DFT results

| formula | symmetry | case | method | remark | result |
|---|---|---|---|---|---|
| In-Ga-Zn oxide (amorphous, 1:2:1 metal atomic ratio) | - | Ga atom (neighbours O at 1.80, 1.86 and 1.92 Å; nearest metal Ga at 2.78 Å; 2.54 Å from the defect) with the most spin in its sphere at an O vacancy holding one H (charge 0; as H on metal; the missing O was bonded to 1 In, 1 Ga and 1 Zn; nearest metals In at 2.0 Å, Zn at 2.1 Å, Ga at 2.5 Å, Ga at 3.2 Å and Zn at 3.5 Å) | r2SCAN | a learned potential made the glass; this form is never the stable one in HSE06 | s-orbital spin population in the atom's PAW sphere 0.070 electrons; p-orbital spin population in the atom's PAW sphere 0.101 electrons; local d spin magnetization in the PAW sphere 0.017 electrons |
| methylated amorphous SiO2 with 2.8 × 10¹⁴ Si-CH3/cm² and 1.4 × 10¹⁴ OH/cm² (SiOCH model) | - | reaction OH* + PhPO3H2 → C6H6O3P* + H2O (PhPO3H2 = phenylphosphonic acid), surface cell area 1.45 nm², p = 10 Pa | transition-state theory on HSE06-D3(BJ)//r2SCAN+rVV10 | r2SCAN+rVV10 missed its lab check on sticking probabilities; one patch of a glass that a learned potential made; the slab may have a lower form | Arrhenius parameter Ea for the rate constant from the adsorbed state at 250 °C 1.96 eV; log10 of the forward rate constant from the adsorbed state (s⁻¹) at 250 °C -5.7; log10 of the reaction probability per surface collision at 250 °C -10.9 |
| polar o-Hf0.5Zr0.5O2 co-doped on the cation sublattice with In (3.12%) and Ta (3.12%) | - | unstressed, one Hf15Zr15InTaO64 SQS, uniform polarization inversion, polar → tetragonal → reversed polar | PBEsol | not checked against measurements | energy barrier to polarisation reversal, ΔEb 58.4 meV per formula unit; energy offset of the reversed-polarization state from the starting state, without dopant migration -0.3 meV per formula unit; Ps along c (ΔP/2) 54.2 μC/cm² |
| Si36O75H6 model of amorphous SiO2 with a 1:6 OH-to-Si ratio | - | one N2 molecule, at the bottleneck of one simulation cell, within a ring of 7 Si and 7 O, centered 2.01 Å from the nearest atom of the unperturbed glass, shortest contact N···O 2.50 Å | r2SCAN+rVV10 | the glass is a bond-switching model | diffusion jump length λ 4.9 Å; maximum net displacement of a glass atom in the jump over the barrier 0.5 Å; migration energy Em for that individual jump from its shallower side, computed with coarser settings 0.37 eV; hopping barrier for that one jump from its deeper minimum, using coarser settings 1.25 eV |
| amorphous MgSiO3 | - | reaction Mg-O + H2O → Mg-OH + H-O of one molecule with one Mg-O bond, at one 1.91 Å bond picked for a low transition state, with the attacked Mg bonded to 5 O, and the leaving O to 1 Si and 2 Mg at angles of 88° and 170° to the bond | PBE0-D3(BJ) on r2SCAN+rVV10 geometries | barely checked against measurements; a learned potential made the glass; other bonds change too; probably about 0.2 eV too low, to judge by coupled cluster on molecules; the search is unsure in glasses with a metal; the attacked bond doesn't fully break | reaction barrier measured from the free molecule and the empty glass -0.75 eV |
| aqueous Si(NHSiH3)(OSiH3)(OH)-OSiH3 + H3PO4 reaction (Si–O cleavage, silicon oxynitride cluster model) | - | 3 added explicit waters, c(etchant) = 1 mol/L, along the associative path | ωB97M-V/C-PCM//B3LYP-D4 | this method missed its lab check; no saddle was found, so a constrained structure stands in for it | Gibbs free energy of the first transition state (Si-O bond formation) relative to the separated reactants at 25 °C 57.8 kJ/mol |
| InAl7N8 | Cm, no. 8 | Mo dopant on an Al site, chemically ordered alloy, 4b site, 4 N neighbors, mean bond length 1.90 Å | r2SCAN | - | nearest-neighbor Mo-N distance (charge state +3) 1.86 Å; displacement of Mo from the lattice site in charge state +3 0.05 Å; nearest-neighbor Mo-N distance (charge state +2) 1.91 Å; displacement of Mo from the lattice site in charge state +2 0.08 Å; nearest-neighbor Mo-N distance (charge state +1) 2.00 Å; displacement of Mo from the lattice site in charge state +1 0.15 Å |
| reactant complex of the gas-phase oxidative addition Ir(acac)(CO) + NH3 → IrH(acac)(NH2)(CO) | - | singlet; acac: acetylacetonate | ωB97M-V//ωB97X-D3(BJ) | not checked against measurements | enthalpy minus the summed enthalpies of the isolated reactants, all at 298 K -195.6 kJ/mol |